{"formula": "La₅Ag₄Al", "sg": "#123", "xc": "PET-OMAD-S (machine-learned potential)", "bulk modulus [GPa]": 52}